First-principles data

PBEsol gives Y3Au3Ag3AlGa2 [Imm2] (remark: doubtful: the cell and its end members may not have kept one structure) an alloy formation enthalpy from the F-43m parent compounds YAuAgAl and YAuAgGa of -5.435 meV atom⁻¹.